According to r2SCAN shifted to the HSE06 gap, Na₂(SH)(SeH) (Pmc2₁) has a na(589 nm) of 1.69, a n (E ∥ b, λ = 589 nm) of 1.70 and a refractive index along the c axis at 589 nm of 1.68. According to r2SCAN+rVV10, titanium disulfide (R3̄m) has a stiffness matrix element C11 of 149 GPa, a stiffness matrix element C12 of 31.3 GPa, a stiffness matrix element C13 of 9.7 GPa, a stiffness matrix element C33 of 39.1 GPa, a stiffness matrix element C44 of 3.8 GPa and a stiffness matrix element C14 of -0.9 GPa. At the DFT-r2SCAN level, La₃Co₂Al₃ (C2/m) shows a ρλ along the worst axis of 43.4 ×10⁻¹⁶ Ω m². At the DFT-r2SCAN level, TaCoRhGa (F4̄3m) shows a bulk modulus K of 220 GPa. At the DFT-r2SCAN level, K2Cu2TiS4 (P42/mcm) shows a formation energy from the elements of -1.24 eV per atom. At the r2SCAN+U+rVV10 level, Mg3MnBr8 (R-3m) shows a bulk modulus K of 22 GPa. According to r2SCAN+U, V₄OF₁₁ (P1) has a distance to the convex hull of 1 meV atom⁻¹ and a ρ of 3.56 g/cm³. At the r2SCAN+rVV10 level, NaAgPb₂I₆ (R3) shows a n(Ag 4d) per atom summed over filled states of 10, a silver 4d band centre (filled states only, valence band top at zero) of -2.53 eV, a n(Pb 6s) per atom summed over filled states of 2.0, a lead 6s band centre (filled states only, valence band top at zero) of -7.12 eV, a n(Pb 6p) per atom summed over filled states of 1.6 and a n(I 5p) per atom summed over filled states of 5.4. At the r2SCAN+U+rVV10 level, BaMnSn2Br8 (P-1) shows a formation energy from the elements of -1.31 eV per atom. At the r2SCAN+rVV10 level, Ba₂Ir₂SnSi (P4mm) shows a bulk modulus K of 32 GPa. At the r2SCAN+U level, inverse trirutile Cr₂TeO₆ shows a bulk modulus K of 222 GPa. According to DFT-r2SCAN, La8RuAg2 (C2/m) has a Ru-site Vzz of 14.7 ×10²¹ V/m², a ηQ(Ru) of 0.77, a Ru quadrupolar coupling constant CQ (absolute value) of 163 MHz, a position of the highest-frequency peak in the ruthenium NQR spectrum of 44.8 MHz, an Ag-site Vzz of 5.76 ×10²¹ V/m² and a ηQ(Ag) of 0.28.